Within GGA-PBEsol, a substitutional iron impurity at the platinum site (site 1 of 3) in monoclinic Pt₃Si (Fe doping level: 4.17%) is found to have a lattice constant a of 7.759 Å, a lattice constant b of 7.710 Å, a lattice constant c of 5.379 Å, a mean distance from the doped site to its 2 nearest neighbours of 2.367 Å and a change in volume per atom of -0.985 %. A substitutional arsenic impurity at the tellurium site in palladium monotelluride (PdTe) (space group No. 166) (on 1 of 14 sublattice sites) was studied in r2SCAN+rVV10, where its substitution energy equals 0.51 eV.